First-principles data

Within r²SCAN+rVV10, a bilayer of α-In2Se3-type Ga2S3 (fourfold side down) sliding from AbBcA BaAcB to AbBcA CbBaC stacking (stacking sequence read from the bottom up, capital letters denote anions) (remark: not checked against measurements) is found to have a magnitude of the electrostatic potential step across a lone α-In2Se3-type Ga2S3 layer on this lattice of 1.596 V, a change in the electrostatic potential rise from the vacuum below to the vacuum above of -24.4 mV, a switchable 2D polarization (half the absolute change in out-of-plane dipole moment per unit area) of 0.108 pC/m and an interlayer binding energy (in AbBcA BaAcB stacking) of 16.43 meV/Å².